Computed values

reaction Ru(EtCp)(dmpd)* → Ru(EtCp)* + dmpd* on Ru(10-15), dmpd: 2,4-dimethylpentadienyl / harmonic transition-state theory on optB88-vdW//rev-vdW-DF2 (remark: the same calculation in rev-vdW-DF2 missed its lab check on barriers; an adsorbate's ring lies on the surface, and has nearly left its metal) / log10 of the backward rate constant in site⁻¹ s⁻¹ at 300 °C and unit coverages -7.7
SiCl4* dissociation into SiCl3* and Cl* on Si-terminated Mo3Si(110) with 8.9 preadsorbed C atoms per nm², 1.35 nm² surface supercell / harmonic transition-state theory on rev-vdW-DF2 (remark: this method missed its lab check on clean surfaces' barriers; the surface itself rearranges; an adsorbed state may be short-lived; may include a further rebuilding of the surface; a lower path may have been missed) / log10 of the backward rate constant in site⁻¹ s⁻¹ at 300 °C and unit coverages -2.7
Rh(cyclo-C(CH2)CHCHCHCH)* → Rh* + cyclo-C(CH2)CHCHCHCH* on Rh(100) / harmonic transition-state theory on rev-vdW-DF2 (remark: this method missed its lab check on barriers) / log10 of the backward rate constant in site⁻¹ s⁻¹ at 300 °C and unit coverages 6.1
the reaction I2* → 2 I* on N-terminated ε-TaN(10-11) / harmonic transition-state theory on r²SCAN+rVV10//rev-vdW-DF2 (remark: the same calculation in rev-vdW-DF2 missed its lab check on barriers; no saddle, as the path falls straight to the products; a reactant or product has no intact minimum) / log10 of the backward rate constant in site⁻¹ s⁻¹ at 300 °C and unit coverages -29.4